Au7Ag (space group Fm-3m) / r²SCAN+rVV10 / volume: 17.2 Å³/atom
Hf4Pt7Ge6 (space group Im-3m), at 2.5 GPa / DFT (r2SCAN) / volume: 16.5 Å³/atom
HfSnSe2Te2 (space group Pm), -1% (001) biaxial strain / rev-vdW-DF2 / volume: 29.0 Å³/atom
Ti4B3C (space group Pm-3m) / PET-OMAD-S (machine-learned potential) / volume: 10.9 Å³/atom
Mn3Ge (space group Pm-3m) / DFT (r2SCAN) (remark: doubtful) / volume: 13.6 Å³/atom
W2MoVTe8 (space group P3m1) / rev-vdW-DF2 / volume: 25.3 Å³/atom
Ag2HgSiSe4 (space group I-42m) / SevenNet-0 (machine-learned potential) / volume: 26.9 Å³/atom
P4SeO7 (space group P-1) / r²SCAN+D3(BJ) / volume: 15.4 Å³/atom